Calculated properties

Crystal & Symmetry & Case & Functional & Remark & Result \\
\hline
Y2C3N6 & P-1 & Au substituting for Y, 1 in 6 & DD-RSH-CAM & - & calculated widest gap near the Fermi level 2.151 eV; calculated gap between filled and empty levels 1.928 eV \\
MnI₂O₆ & P2₁ & - & HLE17 & not the ground state & calculated widest gap near the Fermi level 2.834 eV; calculated gap between filled and empty levels 2.834 eV \\
GaAl₆Sb₇ & R3m & - & HISS & - & calculated widest gap near the Fermi level 1.657 eV; calculated gap between filled and empty levels 1.657 eV \\
Cd₃SnSe₄ & I4̄2m & - & HSE06 & - & calculated widest gap near the Fermi level 1.591 eV; calculated gap between filled and empty levels 1.591 eV \\
CsOsNO3 & Pnma & Cl substituting for O (3-fold site), 1 in 12 & CAM-B3LYP & doubtful & calculated widest gap near the Fermi level 5.239 eV \\
BNbO4 & F-43m & P substituting for O, 1 in 16 & HSE06 & - & calculated widest gap near the Fermi level 2.249 eV; calculated gap between filled and empty levels 2.249 eV; net spin moment of the cell 1 μB; largest spin moment on one atom 0.354 μB \\
Y₃Sc₅N₈ & P2/m & Sc_Y⁰ (site 3 of 3), 32-atom cell & HSE06 & - & calculated widest gap near the Fermi level 0.948 eV; calculated gap between filled and empty levels 0.948 eV \\
wolframite-type scandium tantalate & - & Al_Sc, 1 in 4 & GW (G₀W₀@r2SCAN) & - & calculated widest gap near the Fermi level 5.912 eV; calculated gap between filled and empty levels 5.912 eV \\